Calculated properties

According to r2SCAN, YFe (R-3m) has a ΔH$_f$ of 0.1 eV/atom. At the r2SCAN level, rhombohedral dichromium trisulfide shows a mass density of 3.86 g cm⁻³, a decomposition energy ΔE$_d$ (compound minus competing phases) of -51 meV/atom and a cohesive energy of 4.21 eV/atom. Measurements on it find a density of 3.922 g/cm³ (rhombohedral, x-ray). Measurements on Cr2S3 (phase not stated) find a cohesive energy of 4.05 eV per atom (heats of formation). At the r2SCAN level, Fe2BiO (I41/amd) shows a mass density of 7.88 g cm⁻³, a decomposition energy ΔE$_d$ (compound minus competing phases) of 403 meV/atom, a cohesive energy of 3.93 eV/atom and a N(E$_F$) of 0.45 per eV per atom. At the PBEsol+DMFT at 600 K with a fixed double counting level, LaCo2Ga (Pmma) shows a magnetic-ion character at the poorer band edge in DMFT, set to 0 if gapless or if a wide band determines the gap of 0.00 %. According to r2SCAN, the (104) surface plane of Au3 Ni1 Sc4 (No. 123) (spin polarization neglected) has an E$_{surf}$ of 1.2 J m-2. At the r2SCAN level, MgTi3N4 (Cmmm) shows a net magnetization of 0.0 μB/atom. According to r2SCAN, the (010) surface plane of Ni1 Ta1 V1 (No. 38) (spin polarization neglected) has a workfunction of 4.2 eV. At the r2SCAN level, the (110) surface plane of Au3 Fe1 (No. 123) shows a workfunction of 4.7 eV. According to r2SCAN, Gd4Ga2O9 (P21/c) (remark: the magnetic order is undecided) has a largest local moment of 6.86 μ_B, a saturation magnetization of 0.00 T and an energetic preference for ferromagnetism over the lowest-lying alternative ordering of -3 meV per magnetic atom. According to r2SCAN+rVV10, Bi3InSe6 (R3m) has an average volume per atom of 28 Å3/atom. At the r2SCAN+rVV10 level, Cd3In2S6 (R3) shows a shear elastic modulus of 15 GPa and a Young's modulus of 39 GPa. According to r2SCAN, Pd1 Ti2 V1 (No. 225) has a net magnetization of 0.3 μB/atom. According to HSE06, As4 Be2 Ge1 Sn1 (No. 82) has a calculated electronic band gap of 1.3 eV. According to r2SCAN, the (110) surface plane of Ge1 Ti1 (No. 62) has a workfunction of 4.0 eV. According to r2SCAN, Zn4TeSe3 (I-42m) has a shear elastic modulus of 29 GPa and a Young's modulus of 74 GPa. According to r2SCAN, the (100) surface plane of spinel nickel orthogermanate (remark: may be polar) has an E$_{surf}$ of 1.5 J m-2. According to r2SCANh, Ca4 O5 Zn1 (No. 166) has a ΔH$_f$ of -2.9 eV/atom. At the r2SCAN+U level, Ba1 F7 Mo1 (No. 14) shows a mass density of 4.42 g cm⁻³ and a decomposition energy ΔE$_d$ (compound minus competing phases) of 81 meV/atom. At the r2SCAN level, Co1 Ni5 S8 (No. 166) shows a mass density of 4.93 g cm⁻³, a decomposition energy ΔE$_d$ (compound minus competing phases) of -4 meV/atom, a cohesive energy of 4.20 eV/atom and a N(E$_F$) of 0.32 per eV per atom. According to diffusion Monte Carlo on cohesion (with LDA's fixed nodes), Be4 Se1 Te3 (No. 115) has a cohesive energy E$_{coh}$ from diffusion quantum Monte Carlo of 3.539 eV/atom. According to r2SCAN, the (103) surface plane of Al1 Co1 Fe4 (No. 123) has a workfunction of 4.7 eV. At the HSE06 level, Be2 Cd1 Se3 (No. 9) shows a calculated electronic band gap of 3.3 eV. According to r2SCAN, Mo1 Re1 Ta2 (No. 225) has a mass density of 16.31 g cm⁻³, a decomposition energy ΔE$_d$ (compound minus competing phases) of -16 meV/atom, a cohesive energy of 7.66 eV/atom and a N(E$_F$) of 0.46 per eV per atom. According to r2SCAN, Cr1 Ni2 S4 (No. 8) has an average volume per atom of 16 Å3/atom. According to r2SCAN, Li2ThN2 (P-3m1) has a mass density of 7.00 g cm⁻³, a decomposition energy ΔE$_d$ (compound minus competing phases) of -114 meV/atom and a cohesive energy of 4.95 eV/atom. As measured, Li2ThN2 (P-3) has a density of 6.95 g/cm³ (X-ray density). At the HSE06 level, Bi1 Rh1 Zr1 (No. 216) shows a calculated electronic band gap of 1.3 eV. According to r2SCAN, G-phase Zr$_6$Co$_{16}$Ge$_7$ has an average volume per atom of 13 Å3/atom. According to r2SCAN, Co1 Er1 Si1 (No. 62) (remark: 4f moments left out) has a largest local moment of 0.96 μ_B, a saturation magnetization of 0.00 T, a magnitude of the spin polarization at the Fermi level of 0.00 % and an energetic preference for ferromagnetism over the lowest-lying alternative ordering of -27 meV per magnetic atom. At the derived from the RPA on the volume (on r2SCAN's orbitals) level, Mg2 Si2 Th1 (No. 164) shows a RPA partial density of Th of 3.29 g cm⁻³. According to r2SCAN, Au1 Na3 O2 (No. 136) has a net magnetization of 0.0 μB/atom. According to PBEsol+DMFT at 600 K, paramagnetic, Ruddlesden-Popper Ba$_2$RuO$_4$ has a m*/m$_{band}$ (DMFT) of 2.60, a γ per formula unit (DMFT) of 25.2 mJ/(mol K²), a largest instantaneous local magnetic moment along one axis from DMFT of 1.86 μ_B, a maximum single-axis long-lived local moment of the paramagnetic phase from DMFT of 1.22 μ_B and a PM-phase electronic gap within DMFT of 0.0 eV. According to r2SCAN, Ge1 H1 La1 Ni2 (No. 63) has a net magnetization of 0.0 μB/atom.